DFT results

Compound; System; Method; Remark; Result
chlorinated monoclinic HfO2(-111), with 2.3 terminal Cl and 6.9 bridging Cl per nm²; tricarbonyl(trimethylenemethane)ruthenium adsorbed, 1.31 nm² cell, gas at 10 Pa; transition-state theory on HSE06-D3(BJ)//r²SCAN+rVV10; "not checked against measurements; includes the strain of a crowded layer"; lg θeq for molecular adsorption at 250 °C, with no reactions considered -7.9
amorphous WO3 with 4.1 OH/nm² (model of the native oxide on W); "H2 adsorbed on a full inhibitor layer of trimethoxy(propyl)silane (bound by Si(nPr)(OMe)3 + H* → SiC5H13O2* + CH4O; 2.0 per nm²), 1.46 nm² supercell, gas pressure 10 Pa"; transition-state theory on optB88-vdW//r²SCAN+rVV10; "r2SCAN+rVV10 missed its lab check on layers' densities and losses; one patch of a glass that a learned potential made"; lg θeq for molecular adsorption at 250 °C, with no reactions considered -7.4
methylated amorphous SiO2 (a model of SiOCH), with 2.8 Si-CH3 and 1.4 OH per nm²; (1,3-cyclohexadiene)(methylcyclopentadienyl)iridium adsorbed, 1.45 nm² cell, gas at 10 Pa; transition-state theory on r²SCAN+rVV10; "not checked against measurements; one patch of a glass that a learned potential made; the slab may have a lower form"; lg θeq for molecular adsorption at 250 °C, with no reactions considered -7.1
bare Ru(0001); "bis(cyclopentadienyl)dimethylhafnium adsorbed on a full inhibitor layer of trimethoxy(propyl)silane (bound by Si(nPr)(OMe)3 → SiC6H15O3* + ½ H2; 1.9 per nm²), 1.57 nm² cell, gas at 10 Pa"; transition-state theory on rev-vdW-DF2//r²SCAN+rVV10; "not checked against measurements; with estimated vibrations"; lg θeq for molecular adsorption at 250 °C, with no reactions considered -9.3
OH-covered wurtzite CoO(0001) (5.7 bridging OH/nm²) as a model for the native oxide on Co; "tricarbonyl(trimethylenemethane)ruthenium adsorbed on a full inhibitor layer of (dimethylamino)trimethylsilane (bound by SiMe3(NMe2) + H* → SiC3H9* + C2H7N; 2.8 per nm²), 1.40 nm² supercell, gas pressure 10 Pa"; transition-state theory on HSE06-D3(BJ)//r²SCAN+rVV10; "not checked against measurements; with estimated vibrations"; lg θeq for molecular adsorption at 250 °C, with no reactions considered -10.5
bare copper(100); "bis(ethylcyclopentadienyl)ruthenium adsorbed on a full inhibitor layer of butanethiol (bound by BuSH → C4H9S* + ½ H2; 5.9 per nm²), 1.01 nm² supercell, gas pressure 10 Pa"; transition-state theory on rev-vdW-DF2//r²SCAN+rVV10; "not checked against measurements; crowded by its periodic images; with estimated vibrations"; lg θeq for molecular adsorption at 250 °C, with no reactions considered -9.0
hydroxylated m-ZrO2(-111) surface (4.5 bridging OH/nm²); "H2O adsorbed on a full inhibitor layer of ethanol (bound by EtOH + OH* → C2H5O* + H2O; 4.5 per nm²), 1.33 nm² supercell, gas pressure 10 Pa"; transition-state theory on rev-vdW-DF2//r²SCAN+rVV10; r2SCAN+rVV10 missed its lab check on layers' densities and losses; lg θeq for molecular adsorption at 250 °C, with no reactions considered -2.4
bare tungsten(110); "tetrakis(dimethylamido)hafnium adsorbed on a full inhibitor layer of FC6H4NH2 (bound by FC6H4NH2 → C6H5NF* + ½ H2; 2.7 per nm²), 1.48 nm² supercell, gas pressure 10 Pa"; transition-state theory on rev-vdW-DF2//r²SCAN+rVV10; "not checked against measurements; with estimated vibrations"; lg θeq for molecular adsorption at 250 °C, with no reactions considered -7.9
hydroxylated hexagonal La2O3(0001) (10.0 OH/nm²); RuO4 adsorbed, 1.20 nm² supercell, gas pressure 10 Pa; transition-state theory on r²SCAN+rVV10; "not checked against measurements; an electron probably moves on adsorption; its electronic state is in doubt; the slab has a lower form; the surface has many forms, and lower ones may exist"; lg θeq for molecular adsorption at 250 °C, with no reactions considered -2.7
Cu2O(100) with 5.6 bridging OH per nm² (a model of copper's native oxide), carrying the product of Ru(cymene)(chd) → C16H21Ru* + H* (by C-H scission, and then H2O leaves to the gas, taking the surface's OH with it); H2 adsorbed, 1.43 nm² supercell, gas pressure 10 Pa; transition-state theory on rev-vdW-DF2//r²SCAN+rVV10; "not checked against measurements; the precursor's own reaction is doubtful"; lg θeq for molecular adsorption at 250 °C, with no reactions considered -8.3
bare cobalt(0001); "H2 adsorbed on a full inhibitor layer of acetylacetone (enol) (bound by Hacac → C5H7O2* + ½ H2; 2.7 per nm²), 1.47 nm² supercell, gas pressure 10 Pa"; transition-state theory on r²SCAN+rVV10; this method missed its lab check on layers' densities and losses; lg θeq for molecular adsorption at 250 °C, with no reactions considered -8.0
Si(110), with one H on each top Si atom; MoCl5 adsorbed, 1.25 nm² cell, gas at 10 Pa; transition-state theory on rev-vdW-DF2//r²SCAN+rVV10; not checked against measurements; lg θeq for molecular adsorption at 250 °C, with no reactions considered -9.0
non-crystalline Al2O3 with an areal fluorine density of 7.2 atoms nm⁻²; tetrakis(ethylmethylamido)hafnium adsorbed, 2.22 nm² supercell, gas pressure 10 Pa; transition-state theory on ωB97M-V//r²SCAN+rVV10; "not checked against measurements; includes a rearrangement of the surface; one patch of a glass that a learned potential made; the slab has a lower form"; lg θeq for molecular adsorption at 250 °C, with no reactions considered 0.0
bare TaN(100), cubic phase, distorted; "HfCl4 adsorbed on a full inhibitor layer of acetic acid (bound by AcOH → C2H3O2* + ½ H2; 5.2 per nm²), 1.54 nm² supercell, gas pressure 10 Pa"; transition-state theory on optB88-vdW//r²SCAN+rVV10; "not checked against measurements; its electronic state is in doubt; the ideal slab's distortion is peculiar to this cell; with estimated vibrations"; lg θeq for molecular adsorption at 250 °C, with no reactions considered -9.2
bare Mo(110); "MoF6 adsorbed on a full inhibitor layer of acetic acid (bound by AcOH → C2H3O* + O* + ½ H2; 3.9 per nm²), 1.54 nm² cell, gas at 10 Pa"; transition-state theory on optB88-vdW//r²SCAN+rVV10; "not checked against measurements; the adsorbed precursor is ionized, so this holds only at about one per cell; with estimated vibrations"; lg θeq for molecular adsorption at 400 °C, with no reactions considered -3.3
bare platinum(111); "H2O adsorbed on a full inhibitor layer of butylphosphonic acid (bound by BuPO3H2 → PC4H10O3* + ½ H2; 4.8 per nm²), 1.67 nm² supercell, gas pressure 10 Pa"; transition-state theory on optB88-vdW//r²SCAN+rVV10; r2SCAN+rVV10 missed its lab check on layers' densities and losses; lg θeq for molecular adsorption at 250 °C, with no reactions considered -8.4